DFT results

RPBE on rescaled r2SCAN geometries gives a free-standing 1.13 nm thick (101) film of Al3Ti in I4/mmm (D022 structure, 13 atomic layers, both faces Al-terminated and cut 0.87 Å above the next Al layer, 300 K, current along [1-1-1]) (remark: not checked against measurements) a ballistic conductance per width of 5.30 G₀/nm, a ballistic conductance per cross-sectional area of 0.357 ×10¹⁵ S/m², a ratio to the bulk's ballistic conductance per area of 0.710 and a ratio to the bulk's conductivity (at the same constant relaxation time) of 0.538.
PBEsol on rescaled r2SCAN geometries predicts that a suspended (001)-oriented film, 1.05 nm in thickness, of orthorhombic dinickel silicide (Ni₂Si) in Pnma (18 atomic layers, both faces Ni-terminated and cut 0.64 Å above the next Si layer, 300 K, current along [010]) (remark: not checked against measurements) has a ballistic conductance per width (Fermi level shifted by -0.2 eV) of 6.34 G₀/nm, a ballistic conductance per width (Fermi level shifted by -0.1 eV) of 7.90 G₀/nm, a ballistic conductance per width (Fermi level shifted by +0.1 eV) of 8.25 G₀/nm and a ballistic conductance per width (Fermi level shifted by +0.2 eV) of 9.97 G₀/nm.
RPBE on rescaled r2SCAN geometries predicts that a suspended (111)-oriented film, 1.24 nm in thickness, of orthorhombic titanium disilicide (TiSi₂) in Fddd (with a the shortest axis and c the longest, 20 atomic layers, both faces Si-terminated and cut 0.28 Å above the next Si layer, with 4.4 F atoms/nm² adsorbed in an ordered layer on the top face, 300 K, current along [1-10]) (remark: not checked against measurements) has a ballistic conductance per width of 6.75 G₀/nm, a ballistic conductance per cross-sectional area of 0.418 ×10¹⁵ S/m², a ratio to the bulk's ballistic conductance per area of 0.681 and a ratio to the bulk's conductivity (at the same constant relaxation time) of 0.300.
RPBE on rescaled r2SCAN geometries gives a suspended (111)-oriented film, 1.14 nm in thickness, of cubic tantalum nitride (TaN) in Fm3̄m (9 atomic layers, both faces Ta-terminated, 300 K, current along [10-1]) (remark: not checked against measurements) a ballistic conductance per width (Fermi level shifted by -0.2 eV) of 12.3 G₀/nm, a ballistic conductance per width (Fermi level shifted by -0.1 eV) of 13.8 G₀/nm, a ballistic conductance per width (Fermi level shifted by +0.1 eV) of 14.0 G₀/nm and a ballistic conductance per width (Fermi level shifted by +0.2 eV) of 14.6 G₀/nm.
PBEsol on rescaled r2SCAN geometries gives a suspended (111)-oriented film, 0.76 nm in thickness, of cubic cobalt monosilicide (CoSi) in P2₁3 (12 atomic layers, unlike faces with the top one Co-terminated and cut 0.71 Å above the next Si layer, with 3 O atoms/nm² adsorbed in an ordered layer on the top face, 300 K, current along [10-1]) (remark: not checked against measurements; functionals differ widely on its moments; another spin state competes) a ballistic conductance per width of 2.58 G₀/nm, a ballistic conductance per cross-sectional area of 0.263 ×10¹⁵ S/m², a ratio to the bulk's ballistic conductance per area of 3.46, a ratio to the bulk's conductivity (at the same constant relaxation time) of 2.12, a share of the ballistic conductance in the majority spin channel of 45 % and a ratio to the clean film's ballistic conductance (along the same crystal direction) of 0.936.
RPBE on rescaled r2SCAN geometries gives a free-standing 1.19 nm thick (111) film of Ag in Fm-3m (5 atomic layers, with 6.9 O atoms/nm² adsorbed in an ordered layer on the top face, 300 K, current along [10-1]) (remark: not checked against measurements) a ballistic conductance per width of 8.93 G₀/nm, a ballistic conductance per cross-sectional area of 0.570 ×10¹⁵ S/m², a ratio to the bulk's ballistic conductance per area of 0.657, a ratio to the bulk's conductivity (at the same constant relaxation time) of 0.473, a share of the ballistic conductance in the majority spin channel of 53 % and a ratio to the clean film's ballistic conductance (along the same crystal direction) of 0.649.
r²SCAN gives a suspended (112̄0)-oriented film, 0.68 nm in thickness, of hexagonal ruthenium (Ru) in P6₃/mmc (5 atomic layers, with 5 O atoms/nm² adsorbed in an ordered layer on the top face, 300 K, current along [1-100]) (remark: not checked against measurements; magnetic here, unlike the bulk, perhaps spuriously; functionals differ widely on its moments) a ballistic conductance per width (Fermi level shifted by -0.2 eV) of 4.36 G₀/nm, a ballistic conductance per width (Fermi level shifted by -0.1 eV) of 4.06 G₀/nm, a ballistic conductance per width (Fermi level shifted by +0.1 eV) of 4.56 G₀/nm and a ballistic conductance per width (Fermi level shifted by +0.2 eV) of 4.08 G₀/nm.
PBEsol + non-self-consistent spin-orbit coupling on rescaled r2SCAN geometries predicts that a free-standing 0.71 nm thick (0001) film of WC in P-6m2 (5 atomic layers, both faces W-terminated, with 6.8 N atoms/nm² adsorbed in an ordered layer on the top face, 300 K, current along [11-20]) (remark: not checked against measurements) has a ballistic conductance per width (Fermi level shifted by -0.2 eV) of 7.28 G₀/nm, a ballistic conductance per width (Fermi level shifted by -0.1 eV) of 6.68 G₀/nm, a ballistic conductance per width (Fermi level shifted by +0.1 eV) of 5.00 G₀/nm and a ballistic conductance per width (Fermi level shifted by +0.2 eV) of 4.41 G₀/nm.